DFT results

- amorphous Ga-Zn-O with Ga:Zn = 1:1, O atom (neighbours Ga at 1.83 Å (which has 4 O), Ga at 1.90 Å (4 O), Ga at 2.12 Å (4 O); 2.57 Å from the defect) at interstitial H (charge -1; as H on metal; nearest metals Ga at 1.5 Å, Zn at 2.1 Å, Ga at 2.7 Å, Zn at 2.9 Å and Ga at 3.1 Å): r2SCAN meta-GGA (remark: such values missed their lab check; a learned potential made the glass; usually not the lowest form at this charge; includes a lasting rearrangement of the glass) quadrupole coupling C_Q of ¹⁷O 5.48 MHz, field-gradient asymmetry η 0.40